Computed values

r²SCAN+U gives trigonal CuNiInF6 (P-31c) a magnetization M of 0.0 μB/atom.
DFT (r2SCAN) gives monoclinic Ti2TeS2 (P21/m) a magnetization M of 0.0 μB/atom.
r²SCAN+rVV10 predicts that tetragonal Cs2CuI2Br4 (I4/mmm) has a magnetization M of 0.1 μB/atom.
r²SCAN+U gives Na2MnFeF7 (Imma) a magnetization M of 0.0 μB/atom.
r²SCAN+U gives tetragonal CoCrGeO6 (P42nm) a magnetization M of 0.1 μB/atom.
r²SCAN+U gives monoclinic Ca2BiCrO6 (P21/m) a magnetization M of 0.0 μB/atom.
DFT (r2SCAN) gives tetragonal La2AgZn (P4/mmm) a magnetization M of 0.1 μB/atom.
r²SCAN+U gives Mn3Fe(PO4)4 (Pm) a magnetization M of 0.0 μB/atom.
DFT (r2SCAN) predicts that NaSrZnF6 (P312) has a magnetization M of 0.1 μB/atom.
DFT (r2SCAN) predicts that rhombohedral LaY3Co8 (R3m) has a magnetization M of 0.7 μB/atom.
DFT (r2SCAN) predicts that orthorhombic SrCoGe (Pnma) has a magnetization M of 0.0 μB/atom.
r²SCAN+U predicts that rhombohedral NiGaF6 (R-3) has a magnetization M of 0.0 μB/atom.
r²SCAN+U gives hexagonal KCoCl3 (P63/mmc) a magnetization M of 0.0 μB/atom.
DFT (r2SCAN) gives orthorhombic Cr2Rh5Ge (Pbam) a magnetization M of 0.5 μB/atom.
r²SCAN+U predicts that monoclinic NaFe2O3 (P21/m) has a magnetization M of 0.2 μB/atom.
DFT (r2SCAN) predicts that Li8TaO6 (P-1) has a magnetization M of 0.0 μB/atom.
r²SCAN+U predicts that rhombohedral Cs2NaTi3F12 (R-3m) has a magnetization M of 0.2 μB/atom.
DFT (r2SCAN) predicts that monoclinic WNi2Pd6 (C2/m) has a magnetization M of 0.0 μB/atom.
DFT (r2SCAN) gives tetragonal Y5Ru2Pt (I4/mcm) a magnetization M of 0.1 μB/atom.
r²SCAN+U+rVV10 predicts that Mn3Sb2O4I4 (Cmce) has a magnetization M of 0.0 μB/atom.
r²SCAN+U+rVV10 gives tetragonal K3NiCl6 (P4/mnc) a magnetization M of 0.1 μB/atom.
DFT (r2SCAN) predicts that tetragonal CuAmOS (P4/nmm) has a magnetization M of 1.5 μB/atom.
DFT (r2SCAN) gives tetragonal Ti2RhPt9 (P4/mmm) a magnetization M of 0.0 μB/atom.
DFT (r2SCAN) gives Co2PdTe4 (Fd-3m) a magnetization M of 0.0 μB/atom.
r²SCAN+U gives Cu2AlCrO4 (P-3m1) a magnetization M of 0.0 μB/atom.
r²SCAN+rVV10 gives tetragonal Cs2OsBr2Cl4 (I4/mmm) a magnetization M of 0.0 μB/atom.
DFT (r2SCAN) gives triclinic La3CoCu (P-1) a magnetization M of 0.0 μB/atom.
DFT (r2SCAN) predicts that orthorhombic ScTa3Ru4 (Pmmm) has a magnetization M of 0.1 μB/atom.
DFT (r2SCAN) predicts that Y2MgCo2 (Cmmm) has a magnetization M of 0.0 μB/atom.
DFT (r2SCAN) predicts that Ti3Pt4In (Pmma) has a magnetization M of 0.0 μB/atom.
DFT (r2SCAN) predicts that ScCoZn (P-62m) has a magnetization M of 0.1 μB/atom.
DFT (r2SCAN) predicts that monoclinic VCo2Pt6 (C2/m) has a magnetization M of 0.4 μB/atom.